Computed values

Crystal & Symmetry & Case & Functional & Computed band gap [eV] & experimental value \\
\hline
O$_3$PbS$_3$Sb$_2$ & Cm & - & HSE06@PBE & 2.80 & - \\
HfNb$_2$O$_8$Zr & I$\bar{4}$2m & - & r²SCAN & 0.00 & - \\
In3AlGa2S3Se3 & - & sheet & LAK & 2.29 & - \\
rock-salt OSr & - & (110) face, 9.0 Å film & HSE06@PBE & 3.01 & bulk OSr (Fm-3m): band gap 5.8 eV \\